Task: estimate the RPBE result for diffusion of the pair of substitutional Ru and a vacancy on Ni sites along the Σ5 (310)[001] symmetric tilt grain boundary in CsCl-type NiAl (remark: not checked against measurements).
Answer: defect formation energy at the boundary minus that of the same defect in bulk NiAl -0.30 eV